Calculated properties

Q: What does DFT (PBE) give for BaFe₂TiO₆ (R3, no. 146) (remark: doubtful: it includes the strain energy of another functional's geometry)?
A: The formation energy is -2.1 eV per atom.